First-principles data

| crystal | space group | system | method | γ_surf [J m-2] |
|---|---|---|---|---|
| ZnInAsTe | R3m, No. 160 | (11-20) surface | r2SCAN+rVV10 | 0.58 |
| beta-MoB | - | (150) surface | r2SCAN meta-GGA | 3.03 |